Computed values

With rSCAN, we obtain for a free-standing 2D crystal of NbSSe (remark: doubtful) a work function φ of 6.05 eV.
Calculations on a free-standing 2D crystal of Sn2VSe6 (biaxially strained in plane by +3%) with DFT (PBEsol) yield a work function φ of 5.80 eV.
Calculations on a free-standing 2D crystal of LuTaS2Se2 with DFT (PBE) yield a work function φ of 5.71 eV.
With SCAN, we obtain for a free-standing 2D crystal of ordered CdS0.5Se0.25Te0.25 (remark: doubtful) a work function φ of 4.50 eV.
Calculations on a free-standing 2D crystal of TaSn3Se8 (biaxially strained in plane by +2%) with r2SCAN meta-GGA yield a work function φ of 5.78 eV.
Calculations on a free-standing 2D crystal of zirconium pentatelluride (ZrTe5) (biaxially strained in plane by +1.5%) with DFT (PBE) yield a work function φ of 4.67 eV.
With DFT (PBEsol), we obtain for a free-standing 2D crystal of TaVSe2S2 (remark: doubtful) a work function φ of 4.90 eV.
Calculations on a free-standing 2D crystal of TaMoSe4 (cell parameters taken from TaMoS4) with PBE+SOC yield a work function φ of 5.32 eV.
Calculations on a free-standing 2D crystal of ordered GeSTe0.5Se0.5 (biaxially strained in plane by +0.8%) with DFT-LDA (remark: doubtful) yield a work function φ of 5.12 eV.
Calculations on a free-standing 2D crystal of HfSnSe4 with DFT (PBE) yield a work function φ of 5.87 eV.
With DFT (PBE), we obtain for a free-standing 2D crystal of titanium diselenide (TiSe2) (biaxially strained in plane by +1%) a work function φ of 5.35 eV.
Calculations on a free-standing 2D crystal of vanadium diselenide (VSe2) with DFT (PBE) yield a work function φ of 5.00 eV.